First-principles data

O4PdSc2 [I4/mmm] by DFT-r2SCAN → magnetic moment 0.00 μB per atom
barium triselenide [P-42_1m] by r2SCAN+rVV10 → magnetic moment 0.00 μB per atom
Cd2MnTe3 [Imm2] by DFT-r2SCAN → magnetic moment 0.00 μB per atom
Ni3Zn4 [P6_3/m] by DFT-r2SCAN → magnetic moment 0.00 μB per atom
Nb2Sn [P6_3/mmc] by DFT-r2SCAN → magnetic moment 0.00 μB per atom
GeInTe [R-3m] by vdW-DF-cx → magnetic moment 0.00 μB per atom
Suzuki-phase Br8MgNa6 by DFT-HSE06 → magnetic moment 0.00 μB per atom
CuPdS2 [Pmna] by DFT-r2SCAN → magnetic moment 0.00 μB per atom
4H-zinc sulfide by r2SCANh → magnetic moment 0.00 μB per atom
AuBiCa [F-43m] by r2SCAN+rVV10 → magnetic moment 0.00 μB per atom
Fe8Ir [R-3] by DFT-r2SCAN → magnetic moment 2.49 μB per atom
GeO6Si2 [C2] by DFT-HSE06 → magnetic moment 0.00 μB per atom
HfIrSi [Pnma] by DFT-r2SCAN → magnetic moment 0.00 μB per atom
Cu2Te3 [C2/m] by DFT-HSE06 → magnetic moment 0.00 μB per atom
As2InPd7 [I4/mmm] by DFT-r2SCAN → magnetic moment 0.00 μB per atom
AgTe2Y [P-42_1m] by DFT-r2SCAN → magnetic moment 0.00 μB per atom